Calculations on a neutral Pd vacancy (VPd) in YPdAl₅ in P4/mmm, #123 (relative to the pure elements, supercell of 28 atoms) with DFT-PBEsol yield an energy of formation of 3.2 eV. With r2SCAN+D3(BJ), we obtain for a sheet of GaAlSe3 in Cmc21 (1 layer) an ionization potential of 6.4 eV. With DFT-r2SCAN, we obtain for Sc₆IrAg₅ in Immm, #71 a lattice parameter along the a axis of 4.766 angstrom, a b lattice parameter of 6.789 angstrom and a cell parameter along the c axis of 14.32 angstrom. Calculations on a neutral Sb-on-P antisite defect (SbP) in Al₅PAs₂Sb₂ in R3m, #160 (70-site supercell) with DFT-r2SCAN yield a mean outward relaxation of the nearest neighbours around the defect of 0.206 angstrom and a largest displacement of a host atom of 0.252 angstrom. With DFT-PBEsol, we obtain for an YPtSn(101̄0) slab in P6̄2m, #189 (thickness t = 12.9 Å) a DOS near EF (about ±0.2 eV) of 0.543 states/eV per atom. With HISS, we obtain for a neutral Se vacancy (VSe) (site 9 of 9) in Hf₄TaSSe₉ in P1, #1 (30-site supercell) a DOS near EF (about ±0.4 eV) of 0.086 states/eV per atom. Calculations on the (11-20) surface of Nb4B2SnGe in P-6m2 (8.2 Å film) with DFT-PBEsol yield a theoretical VBM–CBM gap of 0.0 eV. With DFT-PBEsol, we obtain for a neutral Si-on-C antisite (next to 3 Si and 1 Sn) in SnSi4C3Ge2 in P3m1 (30-atom cell, from the pure elements) an energy of formation of -1.0 eV.